polar Pca2₁ orthorhombic ZrO<sub>2</sub>, on a (101) polar-phase template at +3% epitaxial strain, each phase in its own minimum-energy orientation / r²SCAN+rVV10 / mean Bader charge of Zr: 2.69 e / mean Bader charge of O: -1.35 e